DFT results

r²SCAN+rVV10 gives interstitial O in 2H-MoS2 (P63/mmc) a nearest-neighbour distance d_NN of O (neighbour: S), charge 0 of 1.48 Å.

DD-RSH-CAM predicts that a substitutional oxygen impurity at the sulfur site (O_S) in wurtzite CdS (P6₃mc, No. 186) has a nearest-neighbour distance d_NN of O (neighbour: S), charge +2 of 1.65 Å, an O dopant offset from the lattice site at q = +2 of 1.44 Å, a nearest-neighbour distance d_NN of O (neighbour: Cd), charge 0 of 2.24 Å and an O dopant offset from the lattice site at q = 0 of 0.01 Å.